r²SCAN run on HfBi (Cmcm) finished: shear modulus = 54 GPa, Young's modulus = 136 GPa
r²SCAN run on BiTiNbO6 (Pna2_1) finished: shear modulus = 78 GPa, Young's modulus = 196 GPa
r²SCAN run on SrLa2Mn6Ge6 (I4/mmm) finished: shear modulus = 53 GPa, Young's modulus = 127 GPa
r2SCAN+rVV10 run on Ca3MgTe4 (Cmmm) finished: shear modulus = 28 GPa, Young's modulus = 69 GPa